orthorhombic RuSiO4 in Cmmm was studied in WC, where its N(E) within ~0.2 eV of EF equals 0.392 states/eV per atom. Within HSE06+D3(BJ), MnFeSe2 in P-4m2 (+3% uniaxial strain along [001]) is found to have a N(E) within ~0.2 eV of EF of 0.227 states/eV per atom, a spin polarisation in the vicinity of the Fermi level of 88.57 % and a maximum atom-resolved spin moment of 3.972 Bohr magnetons. A15 V3Au in Pm-3n (-0.75% biaxial strain in the (111) plane) was studied in LAK, where its N(E) within ~0.2 eV of EF equals 1.439 states/eV per atom. orthorhombic ordered Mn2FeAl0.5Ga0.5 in Pmmm was studied in LDA (VWN) (remark: doubtful: the average over energy may be far from the value at the Fermi level itself, and can even change the other way), where its N(E) within ~0.2 eV of EF equals 0.846 states/eV per atom. tetragonal IrNiSi in P4/nmm was studied in hybrid DFT (HSE06), where its N(E) within ~0.2 eV of EF equals 0.564 states/eV per atom. 6R-TaSe2 was studied in OFR2, where its N(E) within ~0.2 eV of EF equals 0.632 states/eV per atom. orthorhombic HfRh5 in Cmmm ((100) biaxial strain, ε = +3%) was studied in DFT (r2SCAN), where its N(E) within ~0.2 eV of EF equals 1.086 states/eV per atom and its half-trace of the in-plane stress tensor (compression negative) equals 9.026 GPa. monoclinic ordered Ta0.2Nb0.8Ru in P2/m (at p = 7.5 GPa) was studied in DFT (LDA), where its N(E) within ~0.2 eV of EF equals 0.671 states/eV per atom.